Calculated properties

compound	space group	system	theory	result
α-chromium(III) oxide	-	shear strain of +1.2% between the [11-20] and [1-100] directions	rigid-ion Morse (force field)	strain energy per atom 0.495 meV per atom; shearing stress 1.346 GPa
zinc metastannate	No. 12	-	DFT (PBE)	smallest first-neighbour distance of tin 2.003 angstrom; longest Sn–neighbour distance in the first coordination sphere 2.225 angstrom